CdZnSeTe in I2_12_12_1, #24
functional: r2SCAN
cell length a: 6.144 Å
b-axis lattice constant: 6.160 Å
c: 12.07 Å